Formula	Theory	Shortest adsorbate-to-substrate Si–Co bond distance [Å]	Shortest bond from adsorbate Si to surface Si [Å]	Shortest adsorbate-to-substrate C–Si bond distance [Å]	I–Si bond length in the adsorbate [Å]	Si–C bond length in the adsorbate [Å]	Largest C-C bond length inside the adsorbate [Å]
cyclo[CH(SiI)CHCHCHCH] adsorbed on Si-terminated CoSi2(111)	rev-vdW-DF2	2.25	2.29	2.02	2.50	1.91	1.56